DFT results

| Crystal | Space group | Functional | Formation energy [eV per atom] |
|---|---|---|---|
| Fe3Ag | Pm-3m | MACE-MPA-0 (machine-learned potential) | 0.34 |